DFT results

## MnPd2Ga in Fm-3m, no. 225
optPBE-vdW results
net magnetization: 1.0 μ_B/atom

## Ta2PdSi2 in Immm, no. 71
HSE06 hybrid DFT results
calculated bandgap energy: 0.0 eV